Q: What does hybrid DFT (HSE06) give for a slab cut parallel to the (100) plane of Mn2ZrGe2 (around 8 Å in thickness, indices relative to the ordered structure's axes, outermost Mn exchanged for Fe)?
A: The density of states within about 0.2 eV of the Fermi level is 0.441 states/eV per atom, the spin polarisation near the Fermi level is -5.81 % and the largest spin moment on one atom is 3.333 μB.

Task: estimate the DFT-PBEsol result for a neutral Vac_Si center in cubic Ti4Co7Si6 [Im-3m, No. 229] (34-atom supercell).
Answer: density of states within about 0.4 eV of the Fermi level 0.589 states/eV per atom

Q: What does HISS give for a sheet of PbGe2Br6 [C2/m] (1 layer)?
A: The ionization energy is 7.53 eV.

Q: What does PET-OMAD-S (machine-learned potential) give for monoclinic Cd2Sn2PSb3 [C2, No. 5]?
A: The bulk modulus is 46 GPa.

Task: estimate the vdW-DF2 result for an Ag_Ta center in B-Ta2O5 [C2/c, No. 15] (site fraction 1/8) (remark: doubtful: it includes the strain energy of another functional's geometry).
Answer: substitution energy 14.06 eV

Q: What does hybrid DFT (HSE06) give for a neutral Vac_Ge center (next to 2 Ge, 4 Sc and 3 Y) in orthorhombic YScGe2 [Pmc2_1, No. 26] (32-atom supercell)?
A: The density of states within about 0.4 eV of the Fermi level is 0.419 states/eV per atom.

Task: estimate the v2-sregTM result for monoclinic Cu3SeSCl2 [C2, No. 5].
Answer: density of states within about 0.4 eV of the Fermi level 0.849 states/eV per atom

Task: estimate the hybrid DFT (HSE06) result for the (110) surface of Co3Zn [P4/mmm] (7.1 Å film).
Answer: calculated band gap 0.00 eV

Task: estimate the PET-MAD-S 1.6 (machine-learned potential) result for monoclinic FrK2AgAu2Bi2 [C2/m, No. 12].
Answer: shear modulus (Hill average) 10.04 GPa, Young's modulus (Hill average) 25.73 GPa, highest zone-centre vibration of the computed cell 167.4 cm⁻¹, energy of mixing from FrK2Au3Bi2 and FrK2Ag3Bi2 in the R-3m structure -8.217 meV/atom, Poisson's ratio (Hill average) 0.282 and longitudinal speed of sound in a polycrystal 2.122 km/s

Task: estimate the DFT-PBEsol result for the (100) surface of YZnSbO [P4/nmm] (8.1 Å film).
Answer: electron affinity 2.69 eV

Task: estimate the HISS+SOC result for La2NiCuGe2 [P-6m2].
Answer: density of states within about 0.2 eV of the Fermi level 0.274 states/eV per atom

Q: What does BEEF-vdW give for the (100) surface plane of tetragonal ZrPd2Cu [I4/mmm, No. 139] (d_slab = 5.9 Å)?
A: The work function is 4.35 eV.